According to r2SCAN+rVV10, a C atom (bonded to H and 2 C; one of 4 alike) of intact adsorbed MgCp2 on amorphous SiO2 bearing 4.1 OH groups per square nanometer (coverage 0.69 per nm²) (remark: one small patch, and a learned potential made the glass; the surface is metastable, as it has a lower form; partly dissociated, with a bond stretched by over 18%) has a bond distance R(C–H) of 1.08 Å, a d_min(C–C) of 1.40 Å, a longest C–C bond length of 1.43 Å and a height above the topmost non-hydrogen atom of the adsorbate-free surface of 2.2 Å.